revTPSS predicts that germanium on the indium site (GeIn) in InGa4P2As3 (space group R3m) (1 out of 4) has a calculated largest eigenvalue gap in the neighborhood of the Fermi level of 0.266 eV and a calculated ε(lowest unoccupied) − ε(highest occupied) of 0.000 eV.

DFT-LDA gives a neutral gallium vacancy defect (VGa) (site 4 of 4) in Ga4SbAs3 (space group P3m1) (32 atoms per supercell) (remark: doubtful) a net μ_spin per cell of 0.197 μ_B and a max. atomic spin moment ms of 0.048 μ_B.

rev-vdW-DF2 gives a two-dimensional structure of In2SeS (space group R3m) (thickness of 3 layers) (remark: doubtful) a valence band maximum below the vacuum level of 6.01 eV.

GGA-PBEsol gives the (010) facet of lithium palladium oxide Li2PdO2 (space group Immm) (slab thickness = 3.8 Å) a conduction band minimum below the vacuum level of 2.43 eV.

GGA-PBEsol gives a (111) slab of lutetium dihydride (LuH2) (thickness ≈ 14 Å) a vacuum work function of 3.13 eV.

MACE-MPA-0 (machine-learned potential) predicts that the (100) facet of scandium iridium silicide ScIrSi3 (space group I4mm) (slab thickness = 8.1 Å) has a γ_surf of 1.19 J m⁻².

PET-OMAD-S (machine-learned potential) gives AlGaNP (space group P3m1) a polycrystalline shear modulus in the Voigt-Reuss-Hill approximation of 48.67 GPa, a Hill-averaged Young's modulus of 127.2 GPa, a second-order elastic constant C11 of 159.3 GPa, a second-order elastic constant C12 of 77.06 GPa, a second-order elastic constant C13 of 68.60 GPa and a second-order elastic constant C33 of 255.4 GPa.

HSE06@PBE predicts that a two-dimensional structure of BiSbSeTe2 (remark: doubtful) has a valence band maximum below the vacuum level of 5.05 eV.

GGA-PBEsol gives the indium gallium aluminum oxide InGaAl2O6 (space group Cm) a ΔHf of -2.41 eV/atom.

PBEsol+D3(BJ) predicts that the (100) facet of rubidium gold sulfide RbAuS (space group Cmcm) (slab thickness = 13.2 Å) has a γ_surf of 0.51 J m⁻².

PBE+D3(BJ) predicts that Sb2SeTe2 (space group Pm) has a unit-cell parameter a of 7.259 Å, a lattice constant b of 4.189 Å, a unit-cell edge length c of 10.08 Å, a density of 6.444 g/cm3, a mean nearest-neighbour (NN) spacing of 2.945 Å and an angle between the a and c axes of the conventional cell of 103.9 °.

GGA-PBEsol gives HgZn3Te3Se (space group Cm) a volume per atom of 28.1 Å³ per atom.